Task: estimate the ωB97X-D3(BJ) result for gaseous CFBr2 (name: dibromofluoromethyl radical).
Answer: ZPVE 0.212 eV

Task: estimate the PBEsol on HSE06 geometries result for a vacancy of O next to a vacancy of O in HfZrO4 (Pc) (polar orthorhombic phase, Hf and Zr in alternate (001) planes, charge -1, spin 1/2, on the O site with 2 Hf and 2 Zr at a mean 2.19 Å and the O site with 2 Hf and 2 Zr at a mean 2.19 Å, about C1 symmetry, nucleus: Hf with 5 O at 2.03 to 2.21 Å, 3.31 Å from the atom with the most spin) (remark: hardly checked against measurements for such a metal; this charge is never the stable one; the isotropic part lacks core polarization).
Answer: ¹⁷⁷Hf Fermi contact hyperfine interaction 58.2 MHz and ¹⁷⁷Hf dipolar HFC A_dip (A∥ = A_iso + 2A_dip) 4.70 MHz